{"compound": "Ba2EuO3", "space_group": "R-3m", "method": "r2SCAN+rVV10", "remark": "the magnetic order is undecided", "maximum local moment m_max [μ_B]": 6.60, "Js [T]": 0.00, "abs((N_↑ − N_↓)/(N_↑ + N_↓)) at EF [%]": 0.0, "energetic preference for ferromagnetism over the lowest-lying alternative ordering [meV per magnetic atom]": -2}
{"compound": "N₂S₃O₂", "space_group": "No. 4", "method": "r2SCAN+rVV10", "mean atomic volume [Å³/atom]": 17}